SnNbO<sub>4</sub> (Cm) / HSE06 / theoretical least direct gap: 2.29 eV / theoretical band gap with spin-orbit coupling: 1.88 eV